Calculated properties

formula & symmetry & case & functional & remark & result \\
\hline
ordered In$_{0.5}$Al$_{0.5}$P & P$\bar{4}$m2, no. 115 & Sn$_{P}$ & r2SCAN with HSE06 band edges & this method missed its lab check on levels & zero phonon line (electron capture at charge 0) 1.29 eV; relaxation energy (electron capture at charge 0) 0.27 eV; mean phonon energy (electron capture at charge 0) 28 meV; lower bound on the Huang Rhys factor (electron capture at charge 0) 9.7; classical barrier to nonradiative capture (electron capture at charge 0) 0.94 eV; emission width at 300 K (electron capture at charge 0) 0.29 eV \\
Si-terminated TaSi$_2$(10$\bar{1}$2) slab with Nb substituted at one Si site 0.4 Å below the surface & - & - & rev-vdW-DF2 & this method missed its lab check on pure metals & substitution energy (Nb taken from solid Nb, Si returned to solid Si) 1.65 eV; segregation energy (from the like site 4.2 Å deep, negative if this site is favored) -0.20 eV \\
gallium zinc oxide (amorphous, 1 Ga per 2 Zn) & - & Zn atom (bonded to 4 O at 1.88 to 2.14 Å), melt-quench model no. 6, without defects & HSE06 on r2SCAN geometries & such values missed their lab check; a learned potential made the glass & quadrupole coupling C_Q of ⁶⁷Zn 27.5 MHz \\
Si-terminated bare CoSi$_2$(111) surface (outermost trilayer Si-Co-Si) & - & surface Co atom (bonded to 7 Si, and to O and Ru of the adsorbate; 0.7 Å below the adsorbate-free surface's top heavy atom) beside reacted RuO4 (split into O3Ru (on Co and Si) and O (on Co and Si)), adsorbate coverage of 0.91 per nm² & r2SCAN ΔSCF on r2SCAN+rVV10 geometries & its lab check passed, but had no case like this; other products may be lower & core-level Co 2p3/2 binding-energy shift (relative to the substrate's own line) -0.46 eV; initial-state part of the Co 2p3/2 shift (relative to the substrate's own line) -0.19 eV; final-state (screening) part of the Co 2p3/2 shift (relative to the substrate's own line) -0.27 eV \\
amorphous indium gallium zinc oxide with an atomic ratio of In:Ga:Zn = 10:1:1 & - & In atom (neighbours O at 2.05, 2.07, 2.08 and 2.13 Å; nearest metal In at 3.19 Å; 2.28 Å from the defect) at an O vacancy (charge +2; the missing O was bonded to 4 In; nearest metals In at 2.3 Å, In at 2.5 Å, In at 2.5 Å, In at 3.1 Å and In at 3.6 Å) & r²SCAN & such values missed their lab check, which had only other elements; a learned potential made the glass; the sign means little, as η is near 1 & quadrupole coupling C_Q of ¹¹⁵In 298 MHz; field-gradient asymmetry η 0.96 \\
InP (indium monophosphide) & - & Cu$_{In}$, total magnetic moment 2 μB for q = 0 and 1 μB for q = -1 & r²SCAN & such barriers missed their lab check, and real ones can be far lower & Marcus capture barrier (electron capture at charge 0) 1.99 eV; Marcus capture barrier (hole capture at charge -1) 0.10 eV \\
the gas-phase dissociative electron attachment e⁻ + ZrH(iPr)3 → ZrH(iPr)2⁻ (rearranged) + iPr & - & - & ωB97M-V//ωB97X-D3(BJ) & not checked against measurements; a ground state's spin is unsure & thermochemical threshold energy at 0 K 2.46 eV \\
adsorbed Os monomer on TiN(111) precovered with one monolayer of O in the positions of the next N atoms & - & - & transition-state theory on rev-vdW-DF2 with r2SCAN+rVV10's prefactor & the same calculation in r2SCAN+rVV10 missed its lab check on barriers; the adatom is metastable, as it's lower once it enters or rearranges the surface; an idealized termination & rate per path of hopping in the easiest direction (25 °C) 0.0023 s⁻¹; rate per path of hopping in the easiest direction (100 °C) 2.8 s⁻¹; rate per path of hopping in the easiest direction (250 °C) 9300 s⁻¹; rate per path of hopping in the easiest direction (400 °C) 840000 s⁻¹ \\
gaseous NiPr2 & - & name: diisopropylaminyl radical & binary-encounter-Bethe (BEB) theory on G0W0 levels//ωB97X-D3(BJ) & not checked against measurements & electron-impact ionization rate coefficient (Maxwellian electrons, kT = 2 eV) 3.6e-16 m³/s; electron-impact ionization rate coefficient (Maxwellian electrons, kT = 3 eV) 3.2e-15 m³/s; electron-impact ionization rate coefficient (Maxwellian electrons, kT = 5 eV) 2.3e-14 m³/s; electron-impact ionization rate coefficient (Maxwellian electrons, kT = 10 eV) 1.3e-13 m³/s \\
amorphous InGaZnO4 of low density (5.53 g/cm³) & - & Ga atom (neighbours O at 1.83, 1.90 and 1.95 Å; H at 1.54 Å; nearest metal Ga at 2.71 Å; 1.54 Å from the defect) at interstitial H (charge -1; as H on metal; nearest metals Ga at 1.5 Å, Ga at 2.7 Å, Ga at 2.8 Å, Ga at 3.2 Å and Zn at 3.3 Å) & HSE06 ΔSCF on r2SCAN geometries & not checked against measurements; a learned potential made the glass; usually not the lowest form at this charge; includes a lasting rearrangement of the glass; without the cell's charged background, about 0.2 eV higher per unit of positive charge & core-level Ga 2p binding-energy shift (relative to its element's mean in the defect-free film) 0.08 eV \\
reaction AlH2(acac)* → AlH(acac)* + H* on Al/Cu-terminated θ-CuAl2(101) & - & acac: acetylacetonate & harmonic transition-state theory on r2SCAN+rVV10//rev-vdW-DF2 & the same calculation in rev-vdW-DF2 missed its lab check on barriers; the surface itself rearranges & log10 of the forward rate constant in s⁻¹ (200 °C) 11.8; log10 of the forward rate constant in s⁻¹ (300 °C) 12.0; log10 of the forward rate constant in s⁻¹ (400 °C) 12.1; log10 of the backward rate constant in s⁻¹ (300 °C, per site at unit coverages) 8.8; log10 of the reaction probability per collision from the gas (300 °C) 0.0 \\
reaction Ru(Me-amd)2(CO)2* → Ru(Me-amd)(CO)2* + Me-amd* on Al-terminated RuAl(100) precovered with 2.5 CH3 per nm² & - & 1.61 nm² cell, Me-amd: N,N'-dimethylacetamidinate & harmonic transition-state theory on r2SCAN+rVV10//rev-vdW-DF2 & the same calculation in rev-vdW-DF2 missed its lab check on clean surfaces' barriers; the barrier may be far too high, as the path may not begin at the reactant's lowest pose; DFT didn't follow the whole path; may be too fast, as any rise to the separated fragments isn't counted & log10 of the forward rate constant in s⁻¹ (200 °C) 4.9; log10 of the forward rate constant in s⁻¹ (300 °C) 6.6; log10 of the forward rate constant in s⁻¹ (400 °C) 7.7 \\
N vacancy near the interface of SiO2 on Si3N4 (model 2) & - & 0.0 angstroms inside the Si$_3$N$_4$ (amorphous) from interface 1 & TASK & one site in one model; one charge is only metastable; the glass itself may hold the carrier; the defect moves or rebonds away from this site; includes a wider rearrangement of the stack; its rebonding leaves an atom further out short of a bond; an unsure charge correction; the same calculation in HSE06 missed its lab check & transition level above valence band of amorphous Si3N4 (+3/+1) -0.09 eV \\
unsaturated bond on a Si atom bonded to three C atoms, close to the interface of SiO$_2$ on 4H-SiC(11$\bar{2}$0) & - & 0.8 Å into the 4H-SiC from interface 1, total charge 0, reaction: Si-H + H2O → Si-OH + H2 & HSE06 + transition-state theory with a kT/h prefactor & one path at one site in one model; more than one step, with one saddle converged; the products have a lower arrangement; not checked against measurements & log10 of the zero-point-corrected reverse rate per second (at 125 °C) 8.9; log10 of the zero-point-corrected reverse rate per second (at 400 °C) 10.8 \\
Ni (nickel) & Fm$\bar{3}$m, no. 225 & isolated [110] wire in vacuum, 0.61 nm in diameter,, 7 atoms in one repeat length & GGA-PBEsol & - & share of the bulk's bonds lost in the ideal cut (bonds of up to 2.94 Å) 36 %; share of undercoordinated atoms in the ideal cut 86 % \\
α-aluminum(III) oxide & R$\bar{3}$c, no. 167 & Mo$_{Al}$, total magnetic moment 2 μB for q = +1 and 3 μB for q = 0 & HSE & such values missed their lab check & emission width at 0 K (electron capture at charge +1) 0.76 eV; emission width at 0 K (hole capture at charge 0) 0.74 eV \\